Calculated properties

## beta-Ga2O3 (C2/m), beryllium at the gallium position (Be_Ga), charge +1, spin 1, on the Ga site with 4 O at a mean 1.84 Å, about C1 symmetry, nucleus: Ga with 6 O at 1.92 to 2.15 Å, 2.15 Å from the atom with the most spin, mean of 2 alike
r2SCAN on HSE06 geometries results
remark: a lower, rearranged state exists
e²qQ/h for ⁶⁹Ga: 25.1 MHz
Voronoi spin population of the atom: -0.007 electrons

## wurtzite GaN (P63mc), manganese–scandium complex (Mn_Ga–Sc_Ga), charge +1, spin 3/2, about Cs symmetry, nucleus: Ga with 4 N at 1.93 to 2.01 Å, 3.2 Å from the atom with the most spin, mean of 2 alike
r2SCAN on HSE06 geometries results
e²qQ/h for ⁶⁹Ga: 18.7 MHz
Voronoi spin population of the atom: 0.008 electrons